First-principles data

Task: estimate the r2SCAN+rVV10 result for a (1 1 2) slab of W3TeSe5 in Cm.
Answer: γ_surf 1.0 J m-2

Task: estimate the DFT-r2SCAN result for Al3MnZr2 in R-3m.
Answer: bulk modulus 113 GPa